1. BNbO4 (space group I-4, #82): DFT (PBEsol) lowest ω_opt(Γ) (< 0 if imaginary) 35.88 cm⁻¹, one-third of the trace of the high-frequency dielectric tensor 2.833, directionally averaged long-wavelength refractive index 1.683, refractive index difference ne − no 0.000